Simulation summary

| Compound | Space group | Case | Functional | Remark | Result |
|---|---|---|---|---|---|
| CuGaC4N4 | P-43m | - | GGA-PBEsol | without LO-TO splitting | highest zone-center phonon frequency 2235 cm⁻¹ |
| beryllium telluride (BeTe) | No. 136 | - | r²SCAN | - | volume 23.8 Å³ per atom |
| ordered Hg₀.₈Mg₀.₂S₀.₈Se₀.₂ | No. 160 | - | HISS | - | calculated smallest direct gap 1.166 eV; hole mass (harmonic mean over directions) 0.266 m_e |
| niobium molybdenum silicide (NbMo₄Si) | No. 38 | - | HISS | - | density of states within about 0.4 eV of the Fermi level 0.538 states/eV per atom; highest zone-centre vibration of the computed cell 337.1 cm⁻¹; energy of mixing from Nb5Si and Mo5Si in the Cmmm structure -33.12 meV/atom |
| TiCrNiAl intermetallic | No. 216 | +2.4% uniaxial deformation along [001] | GGA-PBEsol | - | calculated band gap 0.00 eV |
| SrCaMgPAs | No. 36 | - | MACE-MPA-0 (machine-learned potential) | without LO-TO splitting | highest zone-center phonon frequency 296 cm⁻¹ |
| YZn₂Al₂ intermetallic | No. 139 | - | PET-OMat-S (machine-learned potential) | without LO-TO splitting | highest zone-center phonon frequency 289 cm⁻¹ |
| ZnGaPO | Pca21 | - | SevenNet-l3i5 (machine-learned potential) | - | lowest optical phonon at the zone centre (negative if imaginary) 73.45 cm⁻¹ |
| Hf₂Sn intermetallic | No. 194 | - | PET-OMat-S (machine-learned potential) | - | formation energy -0.28 eV per atom |
| strontium indium oxide (Sr₃In₄O₉) | No. 146 | constrained to the Sr₃Lu₄O₉ lattice | HSE | - | calculated band gap 2.90 eV |
| L21 Cu2ZnAl | Fm-3m | - | HSEsol | - | calculated band gap 0.00 eV |
| La2AsBi | R-3m | - | optB86b-vdW | - | volume 32.4 Å³ per atom |
| BaPdAgCd intermetallic | No. 160 | - | r²SCAN | - | density 7.148 g/cm³; mean distance to the nearest neighbour 2.888 Å; lattice constant a 4.754 Å; lattice constant c 16.52 Å; mean distance from the Cd site to its 6 nearest neighbours 2.792 Å |
| copper aluminum indium oxide (CuAl₄InO₈) | No. 160 | - | HSE | without LO-TO splitting | highest zone-center phonon frequency 762 cm⁻¹ |
| ordered AgAlS₀.₅Se₁.₅ | No. 5 | +3.6% uniaxial deformation along [100] | HSE12 | - | calculated smallest direct gap 2.766 eV |
| NaAlSe2 | I-42d | - | PET-OMAD-S (machine-learned potential) | - | formation energy -1.00 eV per atom |